Calculations on Ag$_2$AlPd [P3m1, No. 156] (at a pressure of 2.5 GPa) with DFT-PBEsol yield a V/N of 15.4 Å³ per atom.
Calculations on O$_6$Se$_2$TiZr$_3$ [Pm, No. 6] (at a pressure of 3 GPa) with DFT-r2SCAN yield a longest Ti bond length in the first coordination shell of 2.082 Å and a volume change of -3.051 %.
With DFT-PBEsol, we obtain for LaCrGe2 [Cmcm] (+3.38% shear strain between [100] and [001]) a magnetic moment per atom of 0.83 Bohr magnetons per atom.
With DFT-r2SCAN, we obtain for PtS$_4$W [P$\bar{6}$m2, No. 187] a density of states within about 0.2 eV of the Fermi energy of 0.436 states/eV per atom.
With DFT-r2SCAN, we obtain for N$_5$Nb$_2$TaZr$_2$ [Imm2, No. 44] ([100] axis strained by +3%, remaining dimensions unchanged) (remark: doubtful) a strain energy per atom of 14.04 meV per atom.
With PET-OMat-S (machine-learned potential), we obtain for HfPdSi$_2$ [Pmc2$_1$, No. 26] a V/N of 16.3 Å³ per atom.
With DFT-PBEsol, we obtain for SnSi9 [Imm2] a V/N of 21.2 Å³ per atom.
With PET-MAD-S 1.6 (machine-learned potential), we obtain for In$_2$N$_5$Sc$_2$Y [Imm2, No. 44] (remark: without LO-TO splitting) a top zone-centre optical mode of 621 1/cm.
Calculations on In$_2$PSb [P3m1, No. 156] (uniaxially strained by +0.5% along [0001]) with DFT-PBE (remark: without LO-TO splitting) yield a top zone-centre optical mode of 275 1/cm.
Calculations on CoAl2 [I4/mmm] with DFT-PBE (remark: without LO-TO splitting) yield a top zone-centre optical mode of 453 1/cm.
With DFT-r2SCAN, we obtain for BiK$_2$O$_6$Ta [P4/mmm, No. 123] (lattice parameters set to K$_2$TaNbO$_6$ values) a density of states within about 0.2 eV of the Fermi energy of 0.058 states/eV per atom.
With RPBE, we obtain for RhCo4Ag [P-6] (+4.5% biaxial strain in the (10-10) plane) a density of states within about 0.2 eV of the Fermi energy of 1.035 states/eV per atom, a near-E$_F$ spin polarization of -70.04 %, a maximum spin magnetic moment on a single atom of 1.865 μ_B, a strain energy per atom of 43.06 meV per atom and a half-trace of the in-plane stress tensor (compression negative) of 10.65 GPa.